Simulation summary

| formula | symmetry | case | experiment | functional | result |
|---|---|---|---|---|---|
| Ba2Sr2P2O | I4/mmm | - | - | HSE06 | calculated smallest direct gap 1.255 eV |
| BaIn2Ga2 | No. 139 | - | - | PBEsol | energy of formation -0.44 eV per atom |
| AgCoB | No. 129 | - | - | HSE06 | density of states within about 0.2 eV of the Fermi level 0.223 states/eV per atom |
| Sr3Al2O6 | No. 139 | ε_biax = -0.8% in the (001) plane | unstrained Sr3Al2O6 (Pa-3): band gap = 6.3 eV | PBEsol | calculated smallest direct gap 2.110 eV |